Computed values

optPBE-vdW gives Ge substituting for C (Ge_C) in Yb3InC (space group Pm-3m, No. 221) (substitution level 1/7) an electronic density of states near the Fermi level (within about 0.4 eV) of 1.248 states/eV per atom.

r2SCAN predicts that Ta2TiO6 (space group C2/m, No. 12) has an electronic density of states near the Fermi level (within about 0.4 eV) of 0.366 states/eV per atom, a spin polarization ratio near the Fermi energy of 37.20 % and a largest local spin magnetic moment μ_spin of 0.922 μB.